DFT results

Q: What does r2SCAN+rVV10 give for ScSbF6 (space group No. 148)?
A: The ρ_calc is 3.88 g cm⁻³, the E_hull (compound itself excluded from the hull) is 108 meV/atom and the cohesive energy is 4.83 eV/atom.

Task: estimate the r2SCAN result for HfNb5C4 (space group No. 12).
Answer: ρ_calc 8.59 g cm⁻³, E_hull (compound itself excluded from the hull) 70 meV/atom, cohesive energy 7.55 eV/atom and DOS at the Fermi level 0.37 per eV per atom

Task: estimate the r2SCAN+rVV10 result for UReO6 (space group No. 4).
Answer: ρ_calc 8.16 g cm⁻³, E_hull (compound itself excluded from the hull) 24 meV/atom, cohesive energy 6.37 eV/atom and DOS at the Fermi level 0.16 per eV per atom

Q: What does r2SCAN give for Mg3NbO4 (space group No. 217)?
A: The ρ_calc is 4.85 g cm⁻³ and the cohesive energy is 5.50 eV/atom.